Ca3Ga4Al2 [C2/m], neutral Ca vacancy defect (12-fold site), 27-site supercell, all Δμ = 0 relative to the elemental phases; r2SCAN; ΔEf: 2.7 eV
InAl4P4As [Imm2], neutral P vacancy (site 2 of 4), 30-atom cell, from the pure elements; TM (remark: doubtful: it includes the strain energy of another functional's geometry); ΔEf: 4.3 eV
Ti2VO6(100) surface [Pnnm], 9.3 Å thick layer; HSE06 (remark: doubtful: the run may have ended in a false, metastable or unconverged electronic or spin state); mean nearest-neighbor separation: 1.813 Å; minimum interatomic distance: 1.690 Å
Sc2Rh3Ga [P-3m1], (10-10) surface, 11.4 Å film; HSE06; DOS near EF (about ±0.2 eV): 0.341 states/eV per atom
PtPdAgB(11-20) surface [R3m], 6.1 Å thick layer; BLYP; work function: 4.4 eV
Mg3Y3IrAgCu [P3], neutral antisite Ag on the Mg sublattice, cell size N_atoms = 27; HISS; DOS near EF (about ±0.4 eV): 0.598 states/eV per atom
Li2TiN2(11-20) surface [P-3m1], 6.1 Å thick layer; LDA; electron affinity: 2.4 eV
GaBNP [C2/m]; r2SCAN+D3(BJ); volume per atom: 14 Å³/atom
BaZnP2O7 [P-1], Zn-site Hg, site fraction 1/4; r2SCAN (remark: doubtful: the cell isn't fully relaxed); substitution energy E_sub: 2.9 eV
ThAu2Si2 [I4/mmm], (100) surface, 6.5 Å film; HSE06 (remark: doubtful: it includes the strain energy of another functional's geometry); surface formation energy: 1.3 J m⁻²
MoPt(101) surface [P4/mmm], 9.0 Å thick layer; r2SCAN+SOC; DOS near EF (about ±0.2 eV): 0.915 states/eV per atom
Ba3Ag5, (110) surface slab, ~9 Å thick, outermost Ba replaced by La; PBEsol; mean nearest-neighbor separation: 2.912 Å; height difference Δz between the highest and lowest atoms: 6.874 Å; nearest-neighbour separation between a substitutional atom and the host film: 2.973 Å
Cu3AsSe4 [P-43m]; r2SCAN; DOS near EF (about ±0.4 eV): 0.413 states/eV per atom
LaAu4Ga3 [P4/mmm], neutral antisite Ga on the Au sublattice, cell size N_atoms = 32; PBEsol; DOS near EF (about ±0.4 eV): 0.430 states/eV per atom
Cr5BSi3 [P63/mcm]; PBEsol+DMFT; largest long-lived d-shell local moment in the paramagnetic state: 0.445 μB; max. d-shell μ_inst: 1.913 μB
Ru2CuCo2 [Cm]; PBEsol; total magnetic moment per atom: 0.4 μ_B/atom
InAl2P2As [Cm]; PET-OMat-S (machine-learned potential); E_f: -0.5 eV atom⁻¹
Y3Sc4N7 [Immm], neutral N vacancy defect (site 2 of 4), 28-site supercell, all Δμ = 0 relative to the elemental phases; TM (remark: doubtful: it includes the strain energy of another functional's geometry); ΔEf: 3.4 eV
In7GaAl2P6As4 [C2]; r2SCAN+D3(BJ); effective mass of electrons: 0.08 mₑ
LiPrGe(10-10) surface [P-62m], 6.2 Å thick layer; r2SCAN (remark: doubtful: the cell isn't fully relaxed); surface formation energy: 1.1 J m⁻²
Fe9PtPd2(0001) surface [P-3m1], 12.7 Å thick layer; PBEsol+DMFT; largest long-lived d-shell local moment in the paramagnetic state: 2.565 μB; max. d-shell μ_inst: 2.789 μB
Ti2TaSi6 [C222]; PET-OMAD-S (machine-learned potential); bulk modulus K: 151 GPa
Cd2Zn3SeSTe3 [Cm]; r2SCAN; hole effective mass (harmonic mean over directions): 0.292 mₑ; enthalpy of mixing ΔH_mix from the R3m end members Cd2Zn3S2Te3 and Cd2Zn3Se2Te3: -0.231 meV/atom
1T-TiS2 [P-3m1], S-site Bi, site fraction 1/18; MS-PBEl (remark: doubtful: it includes the strain energy of another functional's geometry); substitution energy E_sub: 2.1 eV